First-principles data

tetragonal Ni2CuAl intermetallic (I4/mmm), (100) slab, 7.4-Å-thick slab
functional: MACE-MPA-0 (machine-learned potential)
surface energy: 1.9 J/m^2

Ti2Ta (P6/mmm), (10-11) surface, 11.3 Å film
functional: r2SCAN+SOC
remark: doubtful: it includes the strain energy of another functional's geometry
surface energy: 2.3 J/m^2

YNiZnSi2 (I-4m2), (100) surface, 3.9 Å film
functional: MACE-MPA-0 (machine-learned potential)
surface energy: 1.4 J/m^2

tetragonal MgIr2O6 (magnesium iridium oxide) (P42/mnm), (001) slab, 13.9-Å-thick slab
functional: hybrid DFT (HSE06)
remark: doubtful: it includes the strain energy of another functional's geometry
surface energy: 2.1 J/m^2

monoclinic Pb4S2SeTe(100) surface (C2/m), 21.1-Å-thick slab
functional: DFT (LDA)
remark: doubtful: it includes the strain energy of another functional's geometry
surface energy: 0.7 J/m^2

tetragonal Mg4ZnGa intermetallic (P4/mmm), (110) slab, 6.9-Å-thick slab
functional: DFT (r2SCAN)
surface energy: 0.8 J/m^2

rhombohedral Fe2Co2Ge (iron cobalt germanide) (R-3m), (0001) slab, 12.4-Å-thick slab
functional: DFT (r2SCAN)
surface energy: 2.4 J/m^2

tetragonal CePd2Si2 (cerium palladium silicide) (I4/mmm), (100) slab, 6.2-Å-thick slab
functional: DFT-PBEsol
surface energy: 1.7 J/m^2

cubic YRuRhSn intermetallic (F-43m), (110) slab, 9.2-Å-thick slab
functional: DFT-PBEsol
surface energy: 1.5 J/m^2

orthorhombic V3C (vanadium carbide) (Pmmn), (100) slab, 10.4-Å-thick slab
functional: hybrid DFT (HSE06)
remark: doubtful: it includes the strain energy of another functional's geometry
surface energy: 3.0 J/m^2

trigonal Li2ZrF6(10-11) surface, 6.3-Å-thick slab
functional: hybrid DFT (HSE06)
surface energy: 0.3 J/m^2

tetragonal Nb2MnPd intermetallic (P4/mmm), (110) slab, 6.1-Å-thick slab
functional: hybrid DFT (HSE06)
remark: doubtful: it includes the strain energy of another functional's geometry
surface energy: 2.3 J/m^2

trigonal Cd3ZnS3Te(11-20) surface (P3m1), 4.1-Å-thick slab
functional: r2SCAN+SOC
remark: doubtful: it includes the strain energy of another functional's geometry
surface energy: 0.2 J/m^2

tetragonal Rh5Zn intermetallic (P4/mmm), (101) slab, 13.1-Å-thick slab
functional: optB86b-vdW
remark: doubtful: it includes the strain energy of another functional's geometry
surface energy: 2.6 J/m^2

BaNiCu2 (R-3m), (11-20) surface, 8.3 Å film
functional: DFT (r2SCAN)
surface energy: 1.0 J/m^2

V5Mo2 (C2/m), (100) surface, 4.5 Å film
functional: PET-OMat-S (machine-learned potential)
surface energy: 2.9 J/m^2

tetragonal ScPd4Au3 intermetallic (I4/mmm), (100) slab, 6.1-Å-thick slab
functional: SevenNet-0 (machine-learned potential)
surface energy: 1.3 J/m^2

MnCoPtGa (F-43m), (110) surface, 8.4 Å film
functional: DFT (LDA)
remark: doubtful: it includes the strain energy of another functional's geometry
surface energy: 2.2 J/m^2

orthorhombic SrLaIr2Ge4 (strontium lanthanum iridium germanide) (Amm2), (010) slab, 11.0-Å-thick slab
functional: optB88-vdW
remark: doubtful: it includes the strain energy of another functional's geometry
surface energy: 1.3 J/m^2

Ga2SeTe2 (Cc), (010) surface, 7.0 Å film
functional: HISS
remark: doubtful: it includes the strain energy of another functional's geometry
surface energy: 0.5 J/m^2

monoclinic Na2ZnPH(100) surface (P21/m), 6.0-Å-thick slab
functional: DFT-PBEsol
surface energy: 0.3 J/m^2

cubic Mn4CuS8 (manganese copper sulfide) (F-43m), (001) slab, 9.2-Å-thick slab
functional: DFT (r2SCAN)
remark: not the ground state
surface energy: 0.4 J/m^2

tetragonal RbSrCl2Br(101) surface (P4/mbm), 7.0-Å-thick slab
functional: DFT (LDA)
remark: doubtful: it includes the strain energy of another functional's geometry
surface energy: 0.3 J/m^2

orthorhombic Ba2Pt3 intermetallic (Cmce), (110) slab, 9.7-Å-thick slab
functional: AM05
remark: doubtful: it includes the strain energy of another functional's geometry
surface energy: 1.1 J/m^2

orthorhombic GaAl4AsSb4(100) surface (Imm2), 4.3-Å-thick slab
functional: hybrid DFT (HSE06)
surface energy: 0.5 J/m^2

C54-TiSi2(110) surface, 6.2-Å-thick slab
functional: DFT (LDA)
remark: doubtful: it includes the strain energy of another functional's geometry
surface energy: 2.3 J/m^2

ZrCoSi (Pnma), (100) surface, 9.6 Å film
functional: r2SCAN+rVV10
surface energy: 2.7 J/m^2

monoclinic V7W2Mo2 intermetallic (C2/m), (001) slab, 11.4-Å-thick slab
functional: r2SCAN+rVV10
remark: doubtful: it includes the strain energy of another functional's geometry
surface energy: 3.4 J/m^2

tetragonal CoNi4 intermetallic (I4/m), (110) slab, 7.8-Å-thick slab
functional: EAM (force field)
surface energy: 2.7 J/m^2

orthorhombic Al2BAs3(010) surface (Imm2), 11.4-Å-thick slab
functional: DFT (r2SCAN)
surface energy: 1.1 J/m^2

tetragonal K2SCl4Br2(101) surface (I4/m), 11.3-Å-thick slab
functional: SevenNet-l3i5 (machine-learned potential)
surface energy: 0.0 J/m^2

monoclinic LaNbO4 (lanthanum niobium oxide) (P2/c), (010) slab, 11.3-Å-thick slab
functional: DFT (r2SCAN)
surface energy: 1.1 J/m^2